Simulation summary

* wurtzite AlN (P63mc), interstitial Al, charge 0, spin 1/2, about Cs symmetry, nucleus: N with 5 Al at 1.94 to 2.12 Å, 3.82 Å from the atom with the most spin, mean of 2 alike: HSE nitrogen-14 hyperfine interaction tensor eigenvalue closest to zero 16.3 MHz, intermediate-magnitude principal value of the ¹⁴N hyperfine tensor 16.5 MHz, ¹⁴N hyperfine A-tensor eigenvalue with the largest absolute value 19.2 MHz, core spin-polarisation contribution to the ¹⁴N Fermi contact term -0.44 MHz
* neutral Ca atom interacting with a neutral Tc atom in vacuum, lowest electronic state found, classical scattering by the repulsive part of the potential, by centre-of-mass energy: scalar-relativistic CCSD(T) (remark: not checked against measurements; less sure, as one determinant describes the pair poorly) diffusion cross section at 100 eV 3.88 Å², diffusion cross section at 300 eV 2.42 Å², diffusion cross section at 1000 eV 1.31 Å², diffusion cross section at 3000 eV 0.647 Å²
* AsH2(tBu) adsorbed on hydroxylated α-Al2O3(0001), with 15.3 bridging OH per nm², coverage 0.73 per nm², intact: RPBE-D3//r2SCAN+rVV10 (remark: not checked against measurements) adsorption energy (negative if bound) -0.53 eV
* monoclinic ZrO2, C_O, charge +1, spin 1/2, on the O site with 3 Zr at a mean 2.09 Å, about C1 symmetry, nucleus: Zr with 6 O at 2.08 to 2.26 Å and 1 C at 2.29 Å, 2.29 Å from the atom with the most spin: HSE (remark: this charge is never the stable one) ⁹¹Zr nuclear quadrupole coupling constant (NQCC) -54.4 MHz, EFG asymmetry parameter η 0.45, net spin within the atom's Voronoi cell 0.012 electrons, atomic s spin population ρ_s (PAW sphere) 0.002 electrons, d contribution to the site's PAW-sphere spin magnetisation 0.006 electrons, atomic f spin population ρ_f (PAW sphere) 0.001 electrons
* Cl_Ni defect 3.8 Å beneath the Si-terminated (111) surface of NiSi2, Cl relaxes off the site: rev-vdW-DF2 (remark: this method missed its lab check on pure metals) formation energy of substitutional Cl on the Ni site, with μ_Cl from gas-phase HCl − ½ H2 and μ_Ni from ferromagnetic bulk Ni 5.10 eV
* Mo(C6H6)(CO)(ads) → Mo(CO)(ads) + C6H6(ads) on Mo(110): rev-vdW-DF2 (remark: this method missed its lab check; close to its periodic image, so may depend on the cell's size) energy barrier for the surface reaction from the adsorbed initial state 0.75 eV
* CH3C(C)CH3* → CH3C(C)CH2* + H* on Al/Ni-terminated NiAl(110): harmonic transition-state theory on r2SCAN+rVV10//rev-vdW-DF2 (remark: the same calculation in rev-vdW-DF2 missed its lab check on barriers; the surface itself rearranges) log10 of the rate constant of the forward reaction in s⁻¹ at 200 °C 0.8, log10 of the rate constant of the forward reaction in s⁻¹ at 300 °C 2.6, log10 of the rate constant of the forward reaction in s⁻¹ at 400 °C 3.9, log10 of the reverse rate coefficient in s⁻¹ per surface site at 300 °C, for unit coverages of the reacting species 5.5
* polar orthorhombic (Pca21) Hf0.5Zr0.5O2 with Ga on 6.25% of the cation sites and compensating vacancies on 1.56% of the O sites, (111) film at -1% biaxial strain, one quasi-random Hf15Zr15Ga2O63 cell, uniform polarization reversal with the polar and spacer layers swapping roles: HSE06 on r2SCAN+rVV10 geometries (remark: not checked against measurements) ferroelectric switching barrier 28.8 meV per formula unit
* aqueous scission of the indium–oxygen bond in InF2(H2O)-OIn(OH)2(H2O) (a molecular model for In2O3) by HF in the presence of H3O⁺, 3 further explicit waters, etchant at 1 mol/L, its parts already together, a path on which the metal first binds the new group: r2SCAN-D4/SMD//B3LYP-D4 (remark: this method missed its lab check; includes the metal's uptake of water; the metal may hold too few waters; forms with a further bridge, which can be much lower, were left out) Gibbs free energy of association of the separated reactants into the reactant complex at 25 °C -146.9 kJ mol⁻¹, free energy of the In–F bond-forming transition state TS1 relative to the isolated reactants at 25 °C -116.9 kJ mol⁻¹, ΔG of the intermediate vs. separated reactants (bond intact, new ligand other than H2O on the metal, 25 °C) -159.2 kJ mol⁻¹, G(product complex) − G(separated reactants) at 25 °C -97.4 kJ mol⁻¹
* gaseous HNO, name: nitroxyl: ωB97M-V without VV10//ωB97X-D3(BJ) (remark: not checked against measurements) mean static electronic polarizability ⟨α⟩ 2.18 Å³
* an adlayer of MeCp on Al/Sc-terminated Al3Sc(111), 1.16 nm² cell: rev-vdW-DF2 (remark: not checked against measurements; the surface itself rearranges) ΔE_f per adsorbate at 3.4 nm^-2 vs. CH4(g) and H2(g), mean 5.43 eV
* gas-phase dissociative ionization e⁻ + RuCp(CO) → RuCp⁺ + CO + 2 e⁻: ωB97M-V//ωB97X-D3(BJ) (remark: not checked against measurements) thermodynamic threshold (T = 0 K) 7.88 eV
* polar orthorhombic (Pca21) Hf0.5Zr0.5O2 with Y on 6.25% of the cation sites and compensating vacancies on 1.56% of the O sites, (111) film at +2% biaxial strain, one quasi-random Hf15Zr15Y2O63 cell: GGA-PBEsol (remark: not checked against measurements) tr(ε^S)/3 (static, relative) 27.8, clamped out-of-plane dielectric constant of the film (static) 26.3, tr(ε_∞)/3 5.23, static dielectric constant along the long a axis at fixed strain 22.6, static relative permittivity ε_r along the b axis at constant strain 29.4, ε_33^S (static, polar axis c) 31.5
* bare Ru(0001), reaction Hf(OiPr)4 → Hf(OiPr)3* + OiPr* (Hf(OiPr)4 = tetraisopropoxohafnium), 1.57 nm² cell, gas at 10 Pa: transition-state theory on r2SCAN+rVV10 (remark: this method missed its lab check on sticking probabilities; the product can fall back, so it assumes a further step that takes 1 s; the saddle may be that of another motion) common logarithm of the net per-site reaction rate in s⁻¹ at 150 °C, competition from other reactions ignored -0.7, common logarithm of the net per-site reaction rate in s⁻¹ at 250 °C, competition from other reactions ignored -0.3, common logarithm of the net per-site reaction rate in s⁻¹ at 350 °C, competition from other reactions ignored -0.1, common logarithm of the net per-site reaction rate in s⁻¹ at 450 °C, competition from other reactions ignored 0.1
* the midpoint of the slip by 1/2[1-11] on (110) in a random bcc W0.833Re0.167 alloy, without segregation: r²SCAN (remark: not checked against measurements) γ_GSF 1624 mJ/m²
* CH3CC on tetragonal MoSi2(112) with Si termination: rev-vdW-DF2 (remark: the surface itself rearranges) d_min(C–Si), adsorbate C to surface Si 1.87 angstrom, d_min(C–Mo), adsorbate C to surface Mo 2.24 angstrom, maximum C-C bond length within the adsorbate 1.51 angstrom, r(C–H) within the adsorbate 1.10 angstrom
* o-HfO2 (No. 29), Ti_Hf, net spin 0 μB at charge 0 and 1 μB at charge -1: HISS (remark: this method missed its lab check) charge-state transition level (0/−) referenced to the VBM 3.90 eV, charge-state transition level (0/−) under the CBM 3.06 eV
* amorphous In-Ga-Zn oxide (In:Ga:Zn = 2:1:2), Zn atom (bonded to 4 O; 2.38 Å from the defect) at interstitial H (charge -1; as a hydroxyl; nearest metals Zn at 2.4 Å, Ga at 2.5 Å, Ga at 2.6 Å, In at 2.8 Å and Ga at 2.8 Å): r²SCAN (remark: not checked against measurements; a learned potential made the glass; the structure isn't a minimum in HSE06; it may ionize in a larger cell; metals trap two of the electrons, and in HSE06 such forms are almost never as stable as charge +1; includes a lasting rearrangement of the glass; without the cell's charged background, about 0.2 eV higher per unit of positive charge; with the core hole its sign may differ) Zn 1s binding energy shift without final-state effects, relative to the Zn average in the defect-free film 0.33 eV, initial-state contribution to the Zn 1s binding energy shift, referenced to the same atom with no defect present 0.10 eV
* gas-phase dissociative electron attachment e⁻ + GaH(OMe) → GaH + OCH3⁻: ωB97M-V//ωB97X-D3(BJ) (remark: not checked against measurements) thermodynamic threshold (T = 0 K) 0.75 eV
* Sc/P co-substituted anatase TiO2 with 1 Sc and 1 P on the Ti sublattice per 8 f.u., lowest arrangement found, stress-free, space group Cm, the ideal anatase cell's axes a ≤ b: GGA-PBEsol (remark: the same calculation in PBEsol on the r2SCAN+rVV10 structure missed its lab check) high-frequency dielectric constant along a 6.25, ion-clamped dielectric constant along b 5.78, high-frequency dielectric constant along c 5.35
* Pca2₁ ZrO2 with Y on 3.12% and Ta on 3.12% of the cation sites, stress-free, one quasi-random Zr30YTaO64 cell: r2SCAN+rVV10 effective coordination number (ECN) of Y 6.8, mean bond length around Y 2.262 angstrom, effective coordination number (ECN) of Zr 6.7, mean bond length around Zr 2.146 angstrom, effective coordination number (ECN) of Ta 6.5, mean bond length around Ta 2.046 angstrom
* transfer of one Cl atom from adsorbed cyclo[CH(SiCl)CHCHCHCH] to the surface, giving cyclo[CH(Si)CHCHCHCH]*, on the silicon-terminated (110) facet of Mo3Si: harmonic transition-state theory on RPBE//rev-vdW-DF2 log10 of the rate constant of the forward reaction in s⁻¹ at 200 °C 11.4, log10 of the rate constant of the forward reaction in s⁻¹ at 300 °C 11.9, log10 of the rate constant of the forward reaction in s⁻¹ at 400 °C 12.3, log10 of the reverse rate coefficient in s⁻¹ per surface site at 300 °C, for unit coverages of the reacting species 10.0
* the aqueous cleavage of the Si-Ge bond of SiH(GeH3)(SiH3)-GeH3 (a cluster model of SiGe) by F⁻, 3 further explicit waters, etchant at 1 mol/L, associative path: r2SCAN-D4/SMD//B3LYP-D4 (remark: this method missed its lab check; ωB97M-V's barriers for Ge and SiGe are far above those from measured etch rates) Gibbs free energy barrier at 25 °C (largest rise from the reactants or any preceding minimum) 90.9 kJ mol⁻¹, decadic logarithm of the Eyring–Polanyi rate per bond in s⁻¹ at 25 °C with etchant at 1 mol dm⁻³ -3.1
* elementary step CH2NH(ad) → CH2(ad) + NH(ad) on TiSi(210) terminated by Si atoms (axis order b < c < a): RPBE//rev-vdW-DF2 (remark: not checked against measurements) reaction energy with each species adsorbed separately -0.95 eV